At the r2SCAN+D3(BJ)-ATM level, ordered Cs₀.₄Li₀.₆I in C2/m (remark: doubtful: it includes the strain energy of another functional's geometry) shows a formation enthalpy of -1.73 eV/atom. According to HSE06 hybrid DFT, a magnesium substitutional on copper (9-fold site) in KCu₃Se₂ in C2/m (substitution level 1/18) has a theoretical largest eigenvalue gap in the neighborhood of the Fermi level of 0.713 eV and a theoretical electronic gap between occupied and empty levels of 0.000 eV. At the WC level, the (010) surface of BaAg5Ga2 in Immm (3.8 Å film) shows a WF of 3.49 eV. At the DFT (PBEsol) level, a slab model of the (311) surface of elemental silver (film thickness ~10 Å) shows a density of electronic states g(E) within roughly 0.2 eV on either side of the Fermi level of 0.281 states/eV per atom. At the r2SCAN+D4 level, Be3Cd12As2Se13 in I-4 (far pair) (remark: doubtful: the moment doesn't fit the electron count, so bands are partly filled on this k-mesh) shows a theoretical largest eigenvalue gap in the neighborhood of the Fermi level of 1.152 eV and a theoretical electronic gap between occupied and empty levels of 0.000 eV. At the HSE06 hybrid DFT level, Zr₃C(112̄0) surface in R3̄m (9.7 Å thick) (remark: doubtful: it includes the strain energy of another functional's geometry) shows a surface energy σ of 2.16 J/m2. At the HSE06 hybrid DFT level, an aluminum substitutional on mercury (site 1 of 2) in Hg₃ZrSe₂Br₆ in P2₁/c (16.7% Al substitution) shows a theoretical largest eigenvalue gap in the neighborhood of the Fermi level of 1.917 eV, a theoretical electronic gap between occupied and empty levels of 0.926 eV, a total magnetic moment per cell of 1 μ_B and a maximum spin magnetic moment on a single atom of 0.659 μ_B. According to HSE06 hybrid DFT, a molybdenum substitutional on zirconium in 1T-zirconium(IV) telluride (substitution level 1/9) (remark: doubtful: it includes the strain energy of another functional's geometry) has an energy of substitution of 2.89 eV. At the r2SCAN meta-GGA level, Cu₄Zn₃ in I4/mmm shows a length of lattice vector a of 2.962 angstrom and a cell parameter along the c axis of 19.74 angstrom. According to mBEEF, the neutral sodium vacancy in Na₂ThF₆ in P3̄1m (27 atoms/cell) has a total magnetic moment per cell of 1 μ_B and a maximum spin magnetic moment on a single atom of 0.068 μ_B. At the r2SCAN meta-GGA level, a sodium substitutional on hafnium in ordered Hf₀.₅Zr₀.₅N in Pmmn (substitution level 1/8) shows a length of lattice vector a of 3.167 angstrom, a unit-cell edge length b of 5.468 angstrom, a cell parameter along the c axis of 5.479 angstrom, a mean dopant-site bond length (CN = 6) of 2.361 angstrom and a lattice volume change on a per-atom basis of 0.204 %. At the r2SCAN+rVV10 level, Ti₃InS₆ in P3̄m1 shows a density of electronic states g(E) within roughly 0.4 eV on either side of the Fermi level of 0.371 states/eV per atom.